When a neutral Ni vacancy (site 1 of 5) in TaNi14Ga in P4/mmm (32-atom cell) is calculated with r2SCAN meta-GGA, the density of states within about 0.4 eV of the Fermi level is 0.899 states/eV per atom, the spin polarisation near the Fermi level is -64.16 %, the net spin moment of the cell is 12.5 μB and the largest spin moment on one atom is 0.987 μB.
When Ni2Cu2AlIn2 in Amm2 is calculated with HSE06 hybrid DFT, the density of states within about 0.4 eV of the Fermi level is 0.264 states/eV per atom.
We ran r2SCAN meta-GGA on Ba2FeSe in P21/m, monoclinic and found that its density of states within about 0.4 eV of the Fermi level is 0.669 states/eV per atom, its spin polarisation near the Fermi level is -44.72 % and its largest spin moment on one atom is 2.928 μB.
When a nanosheet of V3S2 is calculated with DFT (PBEsol), the density of states within about 0.4 eV of the Fermi level is 0.755 states/eV per atom.
When Hf4TaNb3N8 in Pm, monoclinic is calculated with r2SCAN+rVV10+SOC, the density of states within about 0.4 eV of the Fermi level is 0.248 states/eV per atom.
We ran r2SCAN meta-GGA on Sc3Ir6Al2Ga19 in C2 (close pair) and found that its density of states within about 0.4 eV of the Fermi level is 0.398 states/eV per atom.
We ran HSE06 hybrid DFT on In substituting for Sn (site 1 of 4) in SrY2Sn9 in P4/mmm (1 in 18) and found that its density of states within about 0.4 eV of the Fermi level is 0.395 states/eV per atom.
We ran r2SCAN meta-GGA on Sc substituting for Zr in ZrPt5Sb in P4/mmm (1 in 4) and found that its density of states within about 0.4 eV of the Fermi level is 0.377 states/eV per atom.
We ran r2SCAN+rVV10+SOC on Zr5Sn3C in P63/mcm, hexagonal and found that its density of states within about 0.4 eV of the Fermi level is 0.520 states/eV per atom.
When Bi replacing Te in Hf3S5Te in P3m1, trigonal (substituted fraction x = 1/4) is calculated with HSE06+D3(BJ) (remark: doubtful), the density of states within about 0.4 eV of the Fermi level is 0.183 states/eV per atom.
When Hf2ZrAgN in P4/mmm is calculated with vdW-DF, the density of states within about 0.4 eV of the Fermi level is 0.568 states/eV per atom.
We ran rVV10 on a neutral Se vacancy (site 5 of 8) in Nb2WMoSe8 in P1, triclinic (simulation box of 24 atoms) and found that its density of states within about 0.4 eV of the Fermi level is 0.449 states/eV per atom.
When Zr replacing Nb (site 1 of 2) in Nb3S4 in P-3m1, trigonal (substituted fraction x = 1/12) is calculated with BEEF-vdW, the density of states within about 0.4 eV of the Fermi level is 0.303 states/eV per atom.
When γ-Ti3O5 in C2/c is calculated with r2SCAN meta-GGA, the density of states within about 0.4 eV of the Fermi level is 0.670 states/eV per atom.
When Nb4CoAg2 in Cmmm, orthorhombic is calculated with r2SCAN meta-GGA, the density of states within about 0.4 eV of the Fermi level is 0.972 states/eV per atom and the energy of mixing from Nb4Co3 and Nb4Ag3 in the P6/mmm structure is 75.46 meV/atom.
We ran HISS on Ti2Ta2AlC3 in P3m1, trigonal and found that its density of states within about 0.4 eV of the Fermi level is 0.214 states/eV per atom.
When Zn replacing Pt in L12-ordered Fe3Pt (Zn doping level: 11.1%) is calculated with r2SCAN meta-GGA, the density of states within about 0.4 eV of the Fermi level is 0.775 states/eV per atom, the spin polarisation near the Fermi level is -70.59 %, the net spin moment of the cell is 83.47 μB and the largest spin moment on one atom is 3.135 μB.
When neutral antisite Ni on the Al sublattice (12-fold site) in TiNiAl2 in P3m1, trigonal (simulation box of 36 atoms) is calculated with HSE06 hybrid DFT, the density of states within about 0.4 eV of the Fermi level is 0.394 states/eV per atom.
When Ni substituting for Pd in Pd3Se8 in R-3 (1 in 9) is calculated with vdW-DF2, the density of states within about 0.4 eV of the Fermi level is 0.574 states/eV per atom.
When In replacing Si (next to 3 Co and 1 Ni) in TaCoNiSi3 in R3m, rhombohedral (substituted fraction x = 1/12) is calculated with r2SCAN meta-GGA, the density of states within about 0.4 eV of the Fermi level is 0.200 states/eV per atom.
When Pd5Ag7 in C2/m is calculated with optPBE-vdW, the density of states within about 0.4 eV of the Fermi level is 0.458 states/eV per atom.
When Bi replacing Pb in Cs2PbCrCl6 in I4/m, tetragonal (substituted fraction x = 1/4) is calculated with MS-PBEl, the density of states within about 0.4 eV of the Fermi level is 0.164 states/eV per atom, the spin polarisation near the Fermi level is 99.86 %, the net spin moment of the cell is 17 μB and the largest spin moment on one atom is 3.769 μB.
We ran TPSS on PtBiAs in P213, cubic and found that its density of states within about 0.4 eV of the Fermi level is 0.265 states/eV per atom.
We ran HSEsol on ScZnGa5 in P4/mmm, tetragonal and found that its density of states within about 0.4 eV of the Fermi level is 0.296 states/eV per atom.